First-principles data

Crystal; Symmetry; Method; Result
monoclinic Mo2 Re1 S6 Se4 W2; Cm, No. 8; r2SCAN+D3(BJ); "mean distance from Mo to its 6 nearest neighbours 2.475 Å; mean distance from Re to its 6 nearest neighbours 2.424 Å"
monoclinic Cr1 Mo2 N6 Ta2 W1; Cm, No. 8; r2SCAN; "mean distance from Mo to its 6 nearest neighbours 2.198 Å; mean distance from W to its 6 nearest neighbours 2.193 Å"